## Ru2Si (Fm-3m)
PBEsol+DMFT results
maximum dynamically screened moment of a d shell in the paramagnetic state: 0.187 Bohr magnetons
max. instantaneous d moment: 1.509 Bohr magnetons
m*/m_band: 1.262

## MgFePt2 (No. 123)
PBEsol+DMFT results
maximum dynamically screened moment of a d shell in the paramagnetic state: 2.794 Bohr magnetons
max. instantaneous d moment: 2.948 Bohr magnetons

## ZrRuAl (No. 63)
PBEsol+DMFT results
maximum dynamically screened moment of a d shell in the paramagnetic state: 0.000 Bohr magnetons
max. instantaneous d moment: 1.466 Bohr magnetons
m*/m_band: 1.048

## V2Pt3Zn (No. 123)
PBEsol+DMFT results
maximum dynamically screened moment of a d shell in the paramagnetic state: 0.394 Bohr magnetons
max. instantaneous d moment: 1.952 Bohr magnetons
m*/m_band: 1.365

## CoAl2 (Fm-3m), on the lattice of PtAl2
PBEsol+DMFT results
maximum dynamically screened moment of a d shell in the paramagnetic state: 0.207 Bohr magnetons
max. instantaneous d moment: 1.377 Bohr magnetons
m*/m_band: 1.357

## Pd5Co (No. 123)
PBEsol+DMFT results
remark: not the ground state
maximum dynamically screened moment of a d shell in the paramagnetic state: 1.874 Bohr magnetons
max. instantaneous d moment: 2.016 Bohr magnetons

## CaCo2SiSb (No. 42)
PBEsol+DMFT results
maximum dynamically screened moment of a d shell in the paramagnetic state: 0.198 Bohr magnetons
max. instantaneous d moment: 1.371 Bohr magnetons
m*/m_band: 1.380

## KRuO3 (No. 11)
PBEsol+DMFT results
maximum dynamically screened moment of a d shell in the paramagnetic state: 0.754 Bohr magnetons
max. instantaneous d moment: 1.730 Bohr magnetons
m*/m_band: 1.978

## ScV2N2 (No. 71)
PBEsol+DMFT results
maximum dynamically screened moment of a d shell in the paramagnetic state: 0.178 Bohr magnetons
max. instantaneous d moment: 1.781 Bohr magnetons
m*/m_band: 1.252

## Mn2Al3 (No. 139)
PBEsol+DMFT results
maximum dynamically screened moment of a d shell in the paramagnetic state: 1.390 Bohr magnetons
max. instantaneous d moment: 2.261 Bohr magnetons
m*/m_band: 2.737

## YCo2Sn (No. 139), fixed YRh2Sn cell
PBEsol+DMFT results
maximum dynamically screened moment of a d shell in the paramagnetic state: 0.706 Bohr magnetons
max. instantaneous d moment: 1.543 Bohr magnetons
m*/m_band: 2.628

## Rh2CuGe (Fm-3m)
PBEsol+DMFT results
maximum dynamically screened moment of a d shell in the paramagnetic state: 0.053 Bohr magnetons
max. instantaneous d moment: 1.164 Bohr magnetons
m*/m_band: 1.129